DFT results

Formula & Case & Functional & Remark & Result \\
\hline
polar o-HfO2 with 6.25% of the cations replaced by Al and 1.56% of the O sites left vacant as compensation & (111) film, biaxial strain ε = -1%, one quasi-random cation arrangement in a Hf30Al2O63 cell & r²SCAN+rVV10 & not checked against measurements & cell parameter a 5.201 Å; cell parameter b 4.989 Å; c-axis lattice constant 5.007 Å \\
rock salt AlN with Ga on 50% of the cation sites & stress-free, one quasi-random Al24Ga24N48 cell & PBEsol & - & cell parameter a 4.137 Å \\
polar orthorhombic ZrO2 containing Ce on 6.25% of the cation sites in a planar arrangement, adjacent cation planes normal to the b axis being filled in turn & Zr30Ce2O64 supercell, zero stress & LDA & - & cell parameter a 5.230 Å; cell parameter b 5.043 Å; c-axis lattice constant 5.057 Å \\
perovskite (SrTiO3)_8 containing 4 substitutional Ca at Sr positions & one quasi-random cell, (110) film clamped to the lattice of SrRuO3, space group P1, pseudocubic axes a ≤ b & PBEsol & not checked against measurements; functionals give different space groups; for one orientation of the dopants & lattice parameter along the a axis 3.832 Å; unit-cell edge length b 3.912 Å; c lattice parameter 3.900 Å; volume per formula unit 58.46 Å^3 \\
SrTiO3–CaZrO3 perovskite superlattice with (111) orientation & 1 and 1 cation planes in turn, stress-free, space group Pc, pseudocubic axes a ≤ b ≤ c & LDA & not checked against measurements & lattice parameter along the a axis 3.901 Å; unit-cell edge length b 3.918 Å; c lattice parameter 3.918 Å; volume per formula unit 59.89 Å^3; ⟨B–X–B⟩ angle (B = octahedral cation, X = bridging anion) 153.9 deg; maximum absolute deviation of the lattice angles α, β, γ from 90° 0.9 deg \\
TiO2 anatase & (001) film, -1% epitaxial strain, I41/amd phase, ideal anatase axes, a ≤ b & r²SCAN+rVV10 & not checked against measurements & lattice parameter along the a axis 3.737 Å; unit-cell edge length b 3.737 Å; c lattice parameter 9.675 Å; volume per formula unit 33.78 Å^3 \\
layered hexagonal (held flat) ZnO with Ti on 2.08% of the cation sites and compensating vacancies on 2.08% of the cation sites & stress-free, one quasi-random Zn46TiO48 cell & LDA & not checked against measurements & cell parameter a 3.372 Å; c-axis lattice constant 4.422 Å \\
zinc blende GaN with Mg on 25% of the cation sites and Ti on 25% of the cation sites & stress-free, one quasi-random Ga24Mg12Ti12N48 cell & PBEsol & not checked against measurements & cell parameter a 4.568 Å \\